Calculated properties

crystal, system, functional, remark, "Gibbs energy of the fourth transition state relative to the separated reactants (Ge-O breaks, 25 °C) [kJ/mol]", Gibbs energy of the product complex relative to the separated reactants (25 °C) [kJ/mol]
the aqueous cleavage of the Ge-O bond of GeF3-OSi(OH)3 (a cluster model of a silicate of Ge) by H2O2 (keeping its O-O bond), "3 further explicit waters, etchant at 1 mol/L, associative path", ωB97M-V/SMD//B3LYP-D4, this method missed its lab check, 3.0, -1.0